First-principles data

1. Pb7PtI16 [#12], NM calculation: rev-vdW-DF2 density 6.13 g/cm³
2. ThTe3 [P21/m], (001) surface: HSE06, with the vacuum from r²SCAN+rVV10 ionisation energy by HSE06 5.88 eV, electron affinity by HSE06 4.88 eV
3. BaRh4Ge3 [#123]: r2SCAN density 8.42 g/cm³, energy above competing phases 21 meV/atom, cohesive energy 5.10 eV/atom, states at Fermi level 0.37 per eV per atom
4. Nd2Ni3IrP4 [#115]: r2SCAN (remark: 4f levels left out) calculated band gap 0.0 eV